Compound  Space group  Method  ΔEf [eV/atom]
W3NbAl2N2  P3m1  r2SCAN  -0.2
Sc5SnTe4  I4/m  PBEsol  -1.1